Calculated properties

wurtzite AlN with Zn on 25% of the cation sites and V on 12.5% of the cation sites, stress-free, one quasi-random Al30Zn12V6N48 cell, uniform polarization reversal through the layered hexagonal structure by r2SCAN+rVV10 => saddle-point volume per cation site 20.45 Å^3, axial ratio c/a of the saddle-point configuration 1.301, theoretical band gap Eg (at the transition state) 0.21 eV
polar Pca2₁ HfO2 containing Sr on 3.12% of cation sites together with compensating O-site vacancies on 1.56% of O sites, in-plane lattice fixed to the polar phase's (001) plane at -2% biaxial strain, most stable orientation of this phase, one Hf31SrO63 special quasirandom structure by r2SCAN+rVV10 => crystal volume per cation-sublattice site 33.28 Å^3, in-plane film stress, averaged over the two in-plane directions (tensile > 0) -0.9 GPa
wurtzite Zn0.67Mg0.33O doped with Sn (2.08% of cation sites), charge-compensated by cation vacancies (2.08% of cation sites), relaxed lattice parameters and positions (zero stress), one Zn30Mg16SnO48 SQS, no configurational averaging by r2SCAN+rVV10 => crystal volume per cation-sublattice site 23.47 Å^3, lattice constant ratio (c/a) 1.558, average internal cell parameter u, in units of c 0.3945
wurtzite AlN alloyed with Lu at 33.3% of the cation sites, 0 GPa, one Al32Lu16N48 quasirandom supercell, spatially uniform +P to −P switching through P6_3/mmc by r2SCAN+rVV10 => saddle-point volume per cation site 23.32 Å^3, axial ratio c/a of the saddle-point configuration 1.277, theoretical band gap Eg (at the transition state) 1.89 eV